First-principles data

Ba2CaNb3O9 (barium calcium niobium oxide) (Cmmm), ε_[100] = -1%, uniaxial | GGA-PBEsol | lattice constant a: 5.672 Å | lattice constant b: 17.21 Å | lattice constant c: 4.045 Å | density: 6.204 g/cm³ | mean distance to the nearest neighbour: 2.178 Å | shortest distance from Ba to its first shell of neighbours: 2.836 Å
CsCl-type AuLi (Pm-3m) | GGA-PBEsol | lattice constant a: 3.069 Å | density: 11.71 g/cm³ | mean distance to the nearest neighbour: 2.658 Å | shortest distance from Au to another atom: 2.658 Å